Calculated properties

orthorhombic tantalum monohydride (Cccm, #66)
functional: r²SCAN
real dielectric function ε_1(633 nm): -0.68
dielectric loss factor ε″ at 633 nm wavelength: 19

monoclinic As2GeS3Y6 (C2/m, #12)
functional: r²SCAN
real dielectric function ε_1(633 nm): 5.0
dielectric loss factor ε″ at 633 nm wavelength: 5.8

monoclinic Au2CaSb2 (P21/m, #11)
functional: r2SCAN+rVV10
real dielectric function ε_1(633 nm): 4.9
dielectric loss factor ε″ at 633 nm wavelength: 21

orthorhombic Hf2P3Y (Immm, #71)
functional: r²SCAN
real dielectric function ε_1(633 nm): 2.3
dielectric loss factor ε″ at 633 nm wavelength: 6.3

orthorhombic NiSn3Sr (Pmn21, #31)
functional: r²SCAN
real dielectric function ε_1(633 nm): -3.8
dielectric loss factor ε″ at 633 nm wavelength: 28

Mn4ZnInC2 (P-6m2)
functional: r²SCAN
real dielectric function ε_1(633 nm): 4.4
dielectric loss factor ε″ at 633 nm wavelength: 21

tetragonal Au3BiMg2 (P4/mmm, #123)
functional: r²SCAN
real dielectric function ε_1(633 nm): -18
dielectric loss factor ε″ at 633 nm wavelength: 20

monoclinic InSb2Te (C2/m, #12)
functional: r2SCAN+rVV10
real dielectric function ε_1(633 nm): -21
dielectric loss factor ε″ at 633 nm wavelength: 31